First-principles data

- Ti2ZrMoN4 (space group P-6m2): DFT (PBEsol) elastic constant C33 607.1 GPa, elastic constant C44 145.9 GPa, Poisson's ratio (Hill average) 0.273, longitudinal speed of sound in a polycrystal 8.446 km/s, transverse speed of sound in a polycrystal 4.717 km/s, elastic Debye temperature 720.5 K
- SnNiCa (space group P4/nmm), on the lattice of CaNiGe: r2SCAN meta-GGA density of states within about 0.2 eV of the Fermi level 0.668 states/eV per atom
- VGeP (space group P4/nmm), on the lattice of TaGeP: HSE06 hybrid DFT (remark: without LO-TO splitting) highest zone-center phonon 354 cm-1
- LaNaTe2 (space group R-3m): rev-vdW-DF2 volume 34.1 Å³/atom
- AlB4N5 (space group R3m), +1% biaxial strain in the (0001) plane, other dimensions held: HSE06 hybrid DFT calculated band gap 4.37 eV
- CdVO3 (space group Cmcm): DFT (PBEsol) elastic Debye temperature 297.5 K
- YHSeS (space group Pm): optB88-vdW formation energy -1.36 eV/atom
- ordered Mg0.25Hg0.75S (space group C2/m): HSE06 hybrid DFT mean distance from the Hg site to its 6 nearest neighbours 2.882 Å
- Sc3Rb2CuO6 (space group C2/m): DFT (PBEsol) (remark: doubtful: it relaxed to a cell whose proportions differ from the given one's by over 8%) onset of strong absorption (10 per μm) 3.686 eV, reflectance at 589 nm 15.49 %, refractive index at 589 nm 2.298, extinction coefficient at 589 nm 0.000, refractive index at 193 nm 1.976, extinction coefficient at 193 nm 1.161
- RbGaSbH (space group P3m1): DFT (PBEsol) elastic Debye temperature 220.5 K
- SnAlZn2Ba (space group Fmm2): GAM volume 24.8 Å³/atom
- ordered AlP0.8Sb0.2 (space group I-4), -1.5% biaxial strain in the (001) plane: r2SCAN meta-GGA (remark: without LO-TO splitting) highest zone-center phonon 439 cm-1
- RuIr3 (space group P4/mmm), on the lattice of FeIr3: DFT (PBEsol) mean distance to the nearest neighbour 2.663 Å, mean distance from the Ru site to its 12 nearest neighbours 2.664 Å
- SnZrHfS6 (space group Cm): mBEEF hole mass (harmonic mean over directions) 0.959 m_e
- Fr2NaH3 (space group I4/mmm): DFT (PBEsol) formation energy -0.07 eV/atom
- SnHgAs2 (space group I-42d): HSE06 hybrid DFT lowest optical phonon at the zone centre (negative if imaginary) 27.30 cm⁻¹
- LaLi3Sb2 (space group P-3m1): r2SCANh calculated smallest direct gap 1.337 eV
- Al6PtSi2 (space group P-62m): HSE06 hybrid DFT (remark: doubtful: it includes the strain energy of another functional's geometry) formation energy -0.31 eV/atom
- CuCl3 (space group C2/m), -1.2% uniaxial strain along [001]: r2SCAN+D3(BJ) volume 21.5 Å³/atom
- Cu3PtSr2 (space group R-3m): r2SCAN meta-GGA formation energy -0.24 eV/atom
- Fe4TiSi3 (space group P4/mmm): LDA (VWN) density of states within about 0.2 eV of the Fermi level 0.273 states/eV per atom
- Pt2TaS3Se3 (space group P3m1), -0.8% uniaxial strain along [1-100]: HSE06+D3(BJ) volume 18.9 Å³/atom
- V5Ge (space group Cmmm), at 15 GPa: r2SCAN meta-GGA longest distance from Ge to its first shell of neighbours 3.064 Å, change in volume -6.528 %
- Si2Sb2Te3Se3 (space group P1): HSE06+D3(BJ) calculated band gap 1.07 eV
- RhPdY2 (space group P4/mmm): DFT (PBEsol) resistivity at 300 K 11.0 μΩ cm
- BaSn2Te3 (space group P-3m1): TPSS formation energy -0.80 eV/atom
- RhIrSr (space group Imma): DFT (PBEsol) lowest optical phonon at the zone centre (negative if imaginary) 50.66 cm⁻¹
- BiInCs2I6 (space group R-3): PET-MAD-S 1.6+D3(BJ) (machine-learned potential) (remark: without LO-TO splitting) highest zone-center phonon 118 cm-1
- B19 TiPt (space group Pmma), +4.5% uniaxial strain along [001]: HSE12s+SOC density of states within about 0.2 eV of the Fermi level 0.701 states/eV per atom, mean Fermi velocity 4.110 10⁵ m/s, energy relative to the unstrained cell 24.80 meV/atom, uniaxial stress, positive in tension 10.97 GPa
- ScRbTe2 (space group P63/mmc), +1.6% biaxial strain in the (0001) plane: r2SCAN meta-GGA (remark: without LO-TO splitting) highest zone-center phonon 235 cm-1
- GaIn5Se6 (space group Cm): HSE06+D3(BJ) calculated band gap 1.42 eV
- ordered AlP0.5As0.5 (space group Pmc21), at 2 GPa: r2SCAN meta-GGA lowest optical phonon at the zone centre (negative if imaginary) 77.67 cm⁻¹, mean lattice thermal conductivity at 300 K 50.80 W/(m K), mean lattice thermal conductivity at 300 K with a single isotope of each element 50.80 W/(m K)